Calculated properties

Task: estimate the r2SCAN on HSE06 geometries result for a pair made of a substitutional Ga impurity at the Al site and a vacant Al site in w-aluminum nitride (charge 0, spin 3/2, about Cs symmetry, nucleus: Al with 4 N at 1.86 to 1.89 Å, 1.86 Å from the atom with the most spin, mean of 2 alike, the higher in isotropic coupling's size of 2 such) (remark: the isotropic part lacks core polarization).
Answer: isotropic ²⁷Al HFCC -8.64 MHz and b(²⁷Al) = (A_∥ − A_iso)/2 0.33 MHz

Task: estimate the ωB97M-V with measured sublimation enthalpies result for the reaction Ni(EtCp)2(g) + 28 N2O(g) → Ni(s) + 14 CO2(g) + 9 H2(g) + 28 N2(g) (remark: this method missed its lab check).
Answer: ΔH_rxn(298 K) -83.83 eV

Q: What does rev-vdW-DF2//r2SCAN+rVV10 give for the reaction O-Ta(NMe2)4* + OH → O-Ta(NMe2)3(OH)* + NMe2 (ligand's substitution by a radical; following O-H* + Ta(NMe2)5 → O-Ta(NMe2)4* + HNMe2; the grafted Ta is bonded to one O of the surface) on α-cristobalite SiO2(101) surface with a single-silanol density of 4.9 nm⁻² (1.63 nm² surface cell) (remark: not checked against measurements; a lower path may exist; an electron probably moves on adsorption; the saddle may be that of another motion; the surface has already gained unpaired spins)?
A: The ΔE‡ (from the adsorbed state) is 1.04 eV and the effective energy barrier including the desorption step (largest climb from any state to any later state) is 1.08 eV.

Task: estimate the PBEsol (partly with r2SCAN force constants) + T-matrix and Boltzmann transport result for a substitutional Ga impurity at the Be site in wurtzite beryllium oxide (q = -1, defect density 1×10²⁰ cm⁻³, without phonon-carrier scattering, orientational average) (remark: the same calculation in r2SCAN missed its lab check on dopants that give free carriers; the defect's scattering is probably a little low).
Answer: 300 K lattice thermal conductivity with phonon MFPs boundary-limited to 20 nm 37.7 W m-1 K-1, 300 K lattice thermal conductivity with phonon MFPs boundary-limited to 100 nm 68.8 W m-1 K-1 and 300 K lattice thermal conductivity with phonon MFPs boundary-limited to 1000 nm 93.6 W m-1 K-1

Task: estimate the r2SCAN-D4//ωB97X-D3(BJ) result for the protonolysis reaction B(CH3)(NH2)2(g) + NH3(g) → B(NH2)3(g) + CH4(g).
Answer: heat of reaction ΔH at 298 K -73.7 kJ mol⁻¹

Q: What does r2SCAN with half a core hole give for an O atom (of a hydroxyl; neighbours Zn at 1.90 Å (which has 4 O), Zn at 1.95 Å (4 O), Zn at 2.03 Å (5 O); H at 1.032 Å; 1.03 Å from the defect) at interstitial H (charge +1; as a hydroxyl; nearest metals Zn at 2.3 Å, Zn at 2.4 Å, Zn at 2.5 Å, Ga at 2.6 Å and In at 2.9 Å) in a-InGaZnO4 (cooling rate 3 K/ps) (broadening = 1 eV, energy calibrated to expt. ZnO peak) (remark: such values missed their lab check; a learned potential made the glass; includes a lasting rearrangement of the glass)?
A: The E_onset (O K-edge, σ = 0.25 Mb) is 533.61 eV, the absorption-weighted mean photon energy ⟨E⟩ at the O K edge from 528 to 548 eV is 540.74 eV, the O K-edge XANES peak energy (peak 1 of 3) is 537.9 eV, the O K-edge photoabsorption peak location (no. 2 of 3) is 542.3 eV and the energy of the 3rd of 3 absorption maxima at the oxygen K edge is 545.3 eV.

Task: estimate the PBEsol ΔSCF on r2SCAN+rVV10 geometries result for a surface Hf atom (bonded to 5 O and F, and to C of the adsorbate; 3.4 Å below the adsorbate-free surface's top heavy atom) beside intact adsorbed Ru(EtCp)2 on am-HfO2 with a surface F concentration of 6.7 at./nm² (adsorption density 0.84 nm⁻²) (remark: its lab check passed, but had no case like this; one small patch, and a learned potential made the glass; the surface is metastable, as it has a lower form; less sure, as electrons probably drifted into a level that the hole pulls down; less sure for a transition metal in a compound).
Answer: Hf 4f7/2 chemical shift referenced to the substrate's own Hf 4f7/2 line 0.53 eV

Task: estimate the HSE06 on r2SCAN geometries result for heavily germanium-doped GaSb (F-43m, 1.1×10²¹ dopant atoms/cm³ on 6.25% of the gallium sites) (ordered neutral dopants, r2SCAN+rVV10 lattice parameters of the pristine host, spin-orbit coupling neglected) (remark: not checked against measurements).
Answer: penetration of the Fermi level into the rigid conduction band of the undoped host filled with as many electrons 0.633 eV and g(E_F) of the undoped host in the rigid-band model at equal electron concentration 6.3e+21 per eV per cm³

Task: estimate the HSE06 on r2SCAN geometries result for an O atom (bonded to 2 Ga and 1 Zn; 3.62 Å from the defect) at interstitial H (charge +1; as a hydroxyl; nearest metals Ga at 2.3 Å, Zn at 2.5 Å, Zn at 2.5 Å, Ga at 2.9 Å and Ga at 3.1 Å) in amorphous Ga-Zn oxide (Ga:Zn = 2:1) (remark: such values missed their lab check; a learned potential made the glass).
Answer: ¹⁷O QCC (C_Q) 4.85 MHz

Task: estimate the r2SCAN+rVV10 result for a Si atom (in H8NSi3; bonded to 2 H and N, and to 4 Cu of the surface) of reacted trisilylamine (split into H8NSi3 (on Cu) and H (on Cu)) on pristine copper (100) substrate (adsorption density 0.99 nm⁻²) (remark: other products may be lower).
Answer: Si-H bond length (min) 1.49 Å, longest Si–H bond length 1.60 Å, internuclear distance of the silicon-nitrogen bond 1.84 Å, min. Si-Cu bond length (to surface) 2.41 Å, max. Si-Cu bond length (adsorbate-substrate) 2.55 Å and height relative to the topmost heavy atom of the surface before adsorption 1.8 Å

Task: estimate the PBE0-D3(BJ)//ωB97X-D3(BJ) result for In(CH3)F2 + Al(CH3)3 → In(CH3)2F + Al(CH3)2F (gas-phase ligand exchange) (remark: not checked against measurements).
Answer: heat of reaction ΔH at 298 K -117.7 kJ mol⁻¹

Q: What does RPBE//r2SCAN+rVV10 give for the ligand transfer F* + SiHCl3 → Cl* + SiHFCl2, which hands Cl to a top Zn atom (originally bonded to 4 F and 1 O) on (10-10) surface of fluorinated wurtzite-type ZnO, 11.9 F atoms/nm² (1.34 nm² surface cell) (remark: r2SCAN+rVV10 missed its lab check on barriers; a higher saddle may lie on the way; the by-product is still bonded; the saddle covers only a later part of the step; the saddle covers only part of the step; the surface is metastable, as it has a lower form)?
A: The barrier for the reverse step, starting from the adsorbed products is 0.02 eV.

Q: What does r2SCAN+rVV10 give for the reaction Si-O + CH3OH → Si-OCH3 + H-O of one molecule with one Si-O bond in hydrogen-free a-SiOC containing 9 at.% carbon (Si42C10O64 cell) (at the saddle point for cleaving one typical 1.67 Å bond of a 131° Si–O–Si bridge, attacked Si center with 3 O and 1 C ligands, leaving O linked to 2 Si) (remark: the glass is a bond-switching model)?
A: The imaginary vibrational frequency with the remaining glass atoms frozen is 489 cm⁻¹, the distance of the departing oxygen atom from the attacked silicon atom is 2.04 Å, the distance between the attacked Si and the O of the molecule is 1.86 Å, the O(molecule)–H(transferred) distance is 1.22 Å and the distance between the leaving O and the transferred H is 1.14 Å.

Task: estimate the r2SCAN meta-GGA result for a Zn atom (bonded to 4 O; 2.41 Å from the defect) at an O vacancy (charge +2; the missing O was bonded to 4 Zn; nearest metals Zn at 2.1 Å, Zn at 2.4 Å, Zn at 2.5 Å, Zn at 3.1 Å and Zn at 3.2 Å) in amorphous In-Zn mixed oxide with a molar In-to-Zn ratio of 1:5 (remark: such values missed their lab check; a learned potential made the glass; includes a lasting rearrangement of the glass).
Answer: nuclear quadrupole coupling constant C_Q of ⁶⁷Zn 40.6 MHz and η (EFG) 0.43

Task: estimate the ωB97X-D3(BJ) result for an intermediate of the gas-phase ligand exchange Ni(CH2CHCH2)Cp + SiF4 → NiCpF + SiF3CH2CHCH2 (spin singlet, original and newly formed bonds coexisting).
Answer: Ni–C distance (bond broken in the reaction) 2.03 Å, MBO(Ni–C) for the bond broken during the reaction 1.22, Si–F distance (bond broken in the reaction) 1.90 Å, MBO(Si–F) for the bond broken during the reaction 0.51, Ni–F distance (bond formed in the reaction) 1.87 Å and Mayer bond order of the new Ni–F bond made by the reaction 0.45

Q: What does r2SCAN meta-GGA give for Si-site Co impurity at the 90-degree Shockley partial dislocation in cubic silicon (No. 227) (Burgers vector 1/6⟨112⟩, line along ⟨110⟩, glide plane (111), core structure: glide set, with the double-period reconstruction, one defect per 15.4 Å of line) (remark: not checked against measurements)?
A: The charge transition level ε(0/-1) at the dislocation core, relative to the bulk VBM is 0.26 eV, the charge transition level ε(+1/0) in the bulk, relative to the VBM is 0.19 eV and the charge transition level ε(0/-1) in the bulk, relative to the VBM is 0.49 eV.